Calculated properties

Crystal & Symmetry & System & Functional & Remark & Substitution energy [eV] \\
\hline
SnSi$_{3}$C$_{2}$Ge$_{2}$ & P3m1 & In substitutional on Si (next to 3 C and 1 Ge), substituted fraction x = 1/12 & DFT-PBEsol & - & -0.81 \\
BiSc$_{8}$Sb$_{5}$ & I$\bar{4}$ & Sn substitutional on Sb (site 1 of 2), substituted fraction x = 1/10 & PET-OMat-S (machine-learned potential) & - & 0.57 \\
CdSiN2 & Pna21 & O substituting for N (site 2 of 2), 1 in 16 & hybrid DFT (HSE06) & doubtful: it includes the strain energy of another functional's geometry & -1.04 \\
Ba10Bi4O3 & I4/mmm & Si substituting for Bi (9-fold site), 1 in 8 & optB88-vdW & doubtful: it includes the strain energy of another functional's geometry & 1.49 \\
Al$_{3}$Ga$_{3}$ScN$_{7}$ & Cm & Ge substitutional on Al (site 2 of 3), substituted fraction x = 1/9 & DFT-PBEsol & - & 3.66 \\
Cu3AsSe4 & P-43m & P substituting for As, 1 in 8 & PET-OMAD-S (machine-learned potential) & - & -0.02 \\
In$_{7}$P$_{2}$As$_{2}$Sb$_{3}$ & Cm & C substitutional on As (site 2 of 2), substituted fraction x = 1/6 & DFT (r2SCAN) & - & 3.46 \\
ZnAg$_{3}$Sr$_{2}$ & Fmmm & Ga substitutional on Zn, substituted fraction x = 1/6 & hybrid DFT (HSE06) & - & -0.18 \\